Calculated properties

monoclinic zirconium dioxide [#14], molybdenum on the zirconium site (Mo(Zr)), charge -1, spin 3/2, about C1 symmetry, nucleus: Zr with 7 O at 2.06 to 2.27 Å, 3.18 Å from the atom with the most spin by DFT-HSE06 (remark: hardly checked against measurements for such a metal; the isotropic part is numerically unsure by about 3 MHz; the isotropic part lacks core polarization) -> isotropic hyperfine parameter a for zirconium-91 -4.21 MHz
HfZrO4 (HZO) [#7], antimony on the hafnium site (Sb(Hf)), polar orthorhombic phase, Hf and Zr in alternate (001) planes, charge 0, spin 1/2, about C1 symmetry, nucleus: Zr with 7 O at 2.05 to 2.31 Å, 3.6 Å from the atom with the most spin by r2SCAN on HSE06 geometries (remark: this charge is never the stable one; the isotropic part is numerically unsure by about 3 MHz; the isotropic part lacks core polarization; in a test radical the isotropic part was over 25% off the all-electron value) -> isotropic hyperfine parameter a for zirconium-91 3.57 MHz